Simulation summary

Q: What does HISS give for a regular O atom (as a self-trapping site) near the interface of amorphous HfO2 on amorphous InGaZn4O7 (interface 1, depth 3.7 Å into a-HfO2, 2 hafnium neighbors) (remark: one site in one model; shallow levels aren't counted)?
A: The stable charge state q at EF = EV (amorphous InGaZn4O7) is 2 e and the q at EF = E_CBM of amorphous InGaZn4O7 is 0.00 e.